PBEsol+DMFT at 600 K with a fixed double counting, paramagnetic gives TiMnFe4 (P3m1) (double counting: fixed, bands: pbesol, kelvin: 600) a paramagnet's gap by DMFT of 0.0 eV, a paramagnet's largest lasting local moment along one axis by DMFT of 3.13 μB and a largest instantaneous local moment along one axis by DMFT of 3.40 μB. PBEsol+DMFT at 600 K with a fixed double counting, paramagnetic predicts that TiCo5 (Cmmm) has a paramagnet's gap by DMFT of 0.0 eV, a mass enhancement by DMFT of 1.83, an electronic heat capacity coefficient γ by DMFT, per formula unit of 57.6 mJ/(mol K²), a largest instantaneous local moment along one axis by DMFT of 1.61 μB and a paramagnet's largest lasting local moment along one axis by DMFT of 0.57 μB. r²SCAN+DMFT at 600 K with a fixed double counting, paramagnetic predicts that InRuO4 (P2/c) (double counting: fixed, bands: r2scan, kelvin: 600) has a paramagnet's gap by DMFT of 0.0 eV, a lasting local moment by DMFT of 1.76 μB and an instantaneous local moment by DMFT of 2.26 μB. r²SCAN+DMFT at 600 K with a fixed double counting, paramagnetic predicts that Fe3Ni4Ga (I4/mmm) has a paramagnet's gap by DMFT of 0.0 eV, an instantaneous local moment by DMFT of 2.597 μB and a lasting local moment by DMFT of 2.25 μB.